Relaxed structures from a DFT study of the aqueous cleavage of the Si-B bond of SiH2(OH)-BH3⁻ (a cluster model of boron-doped silicon) by HF with H3O⁺; 3 further explicit waters, its parts already together

They can include metastable forms and fragments. Learned potentials proposed many of the starting structures.

The reactants' complex (1 B, 1 F, 16 H, 5 O and 1 Si atoms, singlet), relaxed in B3LYP-D4 in a continuum of water:
24
pbc="F F F"
O 0.842 1.16 -0.788
Si 1.714 2.001 0.46
B 1.184 1.336 2.257
F -0.238 -2.535 -2.5
O -0.725 -1.15 1.518
O -2.386 -0.898 -2.334
O 0.97 -1.615 -0.648
O -1.613 0.453 -0.321
H -0.693 0.815 -0.568
H 3.149 1.83 0.054
H 1.445 3.448 0.165
H -0.026 1.517 2.417
H 1.825 1.973 3.097
H 1.466 0.136 2.351
H 1.033 -0.638 -0.78
H -1.258 -1.628 2.172
H -1.419 -0.199 0.432
H -0.129 -0.55 2.021
H -1.679 -1.57 -2.473
H -3.196 -1.401 -2.157
H 0.993 1.455 -1.701
H 0.402 -1.698 0.15
H 0.297 -2.142 -1.696
H -1.956 -0.097 -1.131

The products' complex (1 B, 1 F, 16 H, 5 O and 1 Si atoms, singlet), relaxed in B3LYP-D4 in a continuum of water:
24
pbc="F F F"
O 1.414 -1.099 -0.763
Si 1.349 -1.044 -2.396
B 1.175 1.934 0.333
F -0.191 -0.768 -2.86
O -0.355 -2.612 0.752
O -1.957 -0.65 1.14
O -1.694 0.884 -0.904
O -0.7 0.82 2.832
H -0.188 1.37 2.197
H 1.695 -2.381 -2.901
H 2.144 0.062 -2.956
H 0.23 2.443 0.95
H 1.476 0.86 0.874
H 0.832 1.741 -0.841
H 2.148 2.691 0.354
H -0.728 -3.325 0.21
H 1.394 -0.246 -0.255
H 0.335 -2.187 0.191
H -1.357 -1.472 0.985
H -1.508 0.356 -1.699
H -0.844 1.341 -0.718
H -1.507 -0.092 1.875
H -1.27 1.444 3.309
H -1.893 -0.071 0.293

An intermediate (1 B, 1 F, 16 H, 5 O and 1 Si atoms, singlet), relaxed in B3LYP-D4 in a continuum of water:
24
pbc="F F F"
O -0.263 1.995 -0.526
Si -0.445 1.585 1.058
B -1.169 -0.377 1.804
F 1.885 1.312 -1.682
O 1.844 -1.006 -1.228
O -0.621 -1.774 -1.619
O 2.382 -1.31 1.346
O -1.84 0.556 -2.332
H 0.603 1.763 -0.994
H 0.851 1.704 1.747
H -1.565 2.403 1.539
H -0.903 0.472 2.653
H -0.456 -1.348 1.931
H -2.362 -0.54 1.682
H -0.789 0.035 0.645
H 1.879 0.091 -1.454
H 0.889 -1.322 -1.365
H 2.055 -1.123 -0.252
H -1.01 -2.067 -0.78
H -1.131 -0.96 -1.871
H 1.526 -1.371 1.804
H 2.798 -0.513 1.713
H -1.379 1.172 -1.718
H -2.779 0.624 -2.099

The reactants' complex (1 B, 1 F, 16 H, 5 O and 1 Si atoms, singlet), relaxed in B3LYP-D4 in a continuum of water:
24
pbc="F F F"
O -0.84 -0.19 1.602
Si -0.816 1.588 1.562
B 0.161 2.352 0.017
F 2.627 -1.603 -0.097
O -0.726 -1.032 -2.606
O -2.012 -1.489 -0.229
O 1.259 -1.481 2.206
O 1.608 -0.051 -1.59
H -1.325 -0.708 0.843
H -2.284 1.846 1.662
H -0.285 1.836 2.936
H -0.367 1.963 -1.026
H 1.345 2.005 0.081
H 0.086 3.58 0.106
H 1.825 -1.534 1.399
H -0.633 -1.826 -3.158
H 0.779 -0.423 -1.985
H -1.16 -0.377 -3.177
H -2.946 -1.241 -0.315
H -1.604 -1.317 -1.114
H 0.024 -0.703 1.856
H 1.793 -1.02 2.872
H 2.169 -0.923 -0.755
H 1.321 0.747 -1.089
